Computed values

At the PBEsol with ACBN0's U's level, monoclinic KLaReTcO6 (C2/m) shows a ⟨U_p⟩ (ACBN0, most electronegative anion) of 7.1 eV.